Simulation summary

Formula	Space group	System	Theory	Result
Ta$_4$AuSiC$_2$	P$\bar{6}$m2, hexagonal	-	r2SCAN+SOC	mean density of states in a window of roughly ±0.2 eV centred on E$_F$ 0.397 states/eV per atom
TaNiGa	P$\bar{6}$m2, hexagonal	-	LDA	mean density of states in a window of roughly ±0.2 eV centred on E$_F$ 0.748 states/eV per atom; ⟨v$_F$⟩ 2.891 10⁵ m/s
Zr$_2$InC	R3m, rhombohedral	in the Nb$_2$InC lattice	r2SCAN+SOC	mean density of states in a window of roughly ±0.2 eV centred on E$_F$ 0.280 states/eV per atom; ⟨v$_F$⟩ 5.306 10⁵ m/s
Na$_3$Pd	I4/mmm, tetragonal	-	LDA	mean density of states in a window of roughly ±0.2 eV centred on E$_F$ 0.358 states/eV per atom; ⟨v$_F$⟩ 6.506 10⁵ m/s
CaAuInGa	C2/m, monoclinic	at 1.5 GPa	PBEsol	mean density of states in a window of roughly ±0.2 eV centred on E$_F$ 0.311 states/eV per atom
YTiPtPd	F$\bar{4}$3m, cubic	in the YScPtPd lattice	BLYP	mean density of states in a window of roughly ±0.2 eV centred on E$_F$ 1.342 states/eV per atom; ⟨v$_F$⟩ 2.623 10⁵ m/s
Al5P2As2Bi	R3m	-	PBEsol	mean density of states in a window of roughly ±0.2 eV centred on E$_F$ 0.089 states/eV per atom
V$_2$PtSi$_2$	Immm, orthorhombic	-	LDA	mean density of states in a window of roughly ±0.2 eV centred on E$_F$ 0.732 states/eV per atom
A15 Nb$_3$In	-	-	LDA	mean density of states in a window of roughly ±0.2 eV centred on E$_F$ 1.542 states/eV per atom
Ti$_2$ZrVGe$_2$	P$\bar{4}$m2, tetragonal	-1.5% biaxial strain in (001), no Poisson relaxation	r2SCAN	mean density of states in a window of roughly ±0.2 eV centred on E$_F$ 0.828 states/eV per atom
Na2ZnO2	R-3m	on the lattice of Na2NiO2	PBEsol	mean density of states in a window of roughly ±0.2 eV centred on E$_F$ 0.596 states/eV per atom
Sc$_3$GeSe$_2$	Immm, orthorhombic	+3% [100] uniaxial strain	r2SCAN	mean density of states in a window of roughly ±0.2 eV centred on E$_F$ 0.341 states/eV per atom; ΔE vs. the undeformed cell 7.050 meV per atom; stress along the uniaxial loading direction (positive for tension) 3.579 GPa
TaSn	I4/mmm, tetragonal	-	HSE06	mean density of states in a window of roughly ±0.2 eV centred on E$_F$ 0.583 states/eV per atom; ⟨v$_F$⟩ 4.469 10⁵ m/s
Zn2Sb	P63/mmc	-	mBEEF	mean density of states in a window of roughly ±0.2 eV centred on E$_F$ 0.327 states/eV per atom
BaSrPtSi	R3m, rhombohedral	in the BaSrPtGe lattice	SCAN	mean density of states in a window of roughly ±0.2 eV centred on E$_F$ 0.687 states/eV per atom; ⟨v$_F$⟩ 3.010 10⁵ m/s
WMoNi$_2$	Pm, monoclinic	-	HSE06	mean density of states in a window of roughly ±0.2 eV centred on E$_F$ 0.663 states/eV per atom
Ga$_2$PSb	R3m, rhombohedral	-	LDA	mean density of states in a window of roughly ±0.2 eV centred on E$_F$ 0.044 states/eV per atom
Zr3Hf2AlC2	P3m1	on the lattice of Zr3Ta2AlC2	PBEsol	mean density of states in a window of roughly ±0.2 eV centred on E$_F$ 0.405 states/eV per atom
Ta$_3$ZrW$_2$C$_3$	P3m1, trigonal	-	PBEsol	mean density of states in a window of roughly ±0.2 eV centred on E$_F$ 0.481 states/eV per atom
MgZr$_2$C	R3m, rhombohedral	-	r2SCAN-L	mean density of states in a window of roughly ±0.2 eV centred on E$_F$ 0.706 states/eV per atom; ⟨v$_F$⟩ 2.952 10⁵ m/s
RhPtNiAl$_3$	P3m1, trigonal	-4.5% biaxial strain in (0001), no Poisson relaxation	r2SCAN	mean density of states in a window of roughly ±0.2 eV centred on E$_F$ 0.458 states/eV per atom; direction-averaged Drude plasma frequency 6.494 eV; in-plane Drude plasma frequency 6.444 eV; ω$_p$ ∥ c 6.592 eV; product of resistivity and electron mean free path, averaged over directions 8.608 10⁻¹⁶ Ω m²; in-plane ρ$_0$ × λ (⊥ c) 8.843 10⁻¹⁶ Ω m²
NbAlCo$_4$	F$\bar{4}$3m, cubic	-	TM	mean density of states in a window of roughly ±0.2 eV centred on E$_F$ 1.143 states/eV per atom; spin polarization near E$_F$ -44.41 %; maximum local spin moment 0.791 μ_B
Cu$_2$SnTe$_3$	Imm2, orthorhombic	at 4.5 GPa	SCAN	mean density of states in a window of roughly ±0.2 eV centred on E$_F$ 0.082 states/eV per atom
Zr6Si2P	P-62m	on the lattice of Zr6Al2P	AM05	mean density of states in a window of roughly ±0.2 eV centred on E$_F$ 0.405 states/eV per atom